Simulation summary

We ran HSE06 on O-site N (N_O) (site 1 of 4) in trigonal potassium pentavanadate (K3V5O14) (space group P31m) (1 out of 28) and found that its calculated gap between filled and empty levels is 1.662 eV, its net spin moment of the cell is 1 μB and its largest spin moment on one atom is 0.627 μB.
We ran SevenNet-0+D3(BJ) (machine-learned potential) on orthorhombic Bi2Sb2S3Se3 (space group Pmc21) (remark: without LO-TO splitting) and found that its highest zone-center phonon is 253 cm⁻¹.
When a neutral vacancy on the F sublattice (V_F) (site 1 of 3) in a sheet of Ge2SnF8 (33 atoms/cell) is calculated with r2SCAN (remark: doubtful), the electron affinity is 4.98 eV.
We ran LDA on a neutral vacancy on the Fe sublattice (V_Fe) in cubic FeAl2 (space group Fd-3m) (24 atoms/cell) and found that its density of states within about 0.4 eV of the Fermi level is 0.700 states/eV per atom, its spin polarisation near the Fermi level is -7.05 %, its net spin moment of the cell is 1.689 μB and its largest spin moment on one atom is 1.002 μB.
We ran r2SCAN on Co-site Ir (Ir_Co) (14-fold site) in tetragonal Hf2ZrCo3 (space group P4/mmm) (1 out of 12) and found that its substitution energy is -1.38 eV.
When a neutral Al-on-Ag antisite (Al_Ag) in tetragonal TiCoAgAl (space group P4mm) (32 atoms/cell) is calculated with r2SCAN+rVV10, the density of states within about 0.4 eV of the Fermi level is 0.595 states/eV per atom, the spin polarisation near the Fermi level is 33.25 %, the net spin moment of the cell is 8.621 μB and the largest spin moment on one atom is 0.962 μB.
When a (11-20) slab of trigonal BeCdSSe (space group P3m1) (9.5 Å thick layer) is calculated with HISS (remark: doubtful: it includes the strain energy of another functional's geometry), the surface energy is -0.01 J/m².
We ran PBEsol on a (110) slab of tetragonal Ta2WAl (space group P4/mmm) (7.0 Å thick layer) and found that its work function is 4.93 eV.
When W-site Gd (Gd_W) in scheelite-type barium tungstate (space group I41/a) (1 out of 4) is calculated with TASK, the net spin moment of the cell is 4 μB and the largest spin moment on one atom is 6.730 μB.
When a (100) slab of triclinic Ag3Zn4Al4 (space group P-1) (9.4 Å thick layer) is calculated with HSEsol (remark: doubtful: it includes the strain energy of another functional's geometry), the surface energy is 1.14 J/m².
We ran BEEF-vdW on the (100) surface of Cu7GaSi2 (space group I4/mmm) (7.9 Å film) and found that its density of states within about 0.2 eV of the Fermi level is 0.344 states/eV per atom.
We ran PBEsol on tetragonal V2WNi (space group P4/mmm) and found that its volume is 13.0 Å³ per atom.
When a neutral Y vacancy (20-fold site) in Y3Zn2Al7 (space group R-3m) (48-atom cell) is calculated with r2SCAN, the mean outward shift of the defect site's first shell of neighbours is -0.034 Å and the largest shift of a host atom is 0.212 Å.
When a (11-20) slab of hexagonal Co3Zn (space group P-6m2) (5.0 Å thick layer) is calculated with HSE06 (remark: doubtful: it includes the strain energy of another functional's geometry), the surface energy is 1.39 J/m².
We ran PBEsol on monoclinic Sc4Te4Se (space group C2/m) (remark: without LO-TO splitting) and found that its highest zone-center phonon is 241 cm⁻¹.
When a neutral vacancy on the N sublattice (V_N) (next to 4 Ta) in trigonal Ta3NbC2N2 (space group P3m1) (relative to the pure elements, supercell of 32 atoms) is calculated with MACE-MPA-0 (machine-learned potential) (remark: doubtful: it relaxed to a cell whose proportions differ from the given one's by over 8%), the formation energy is 1.92 eV.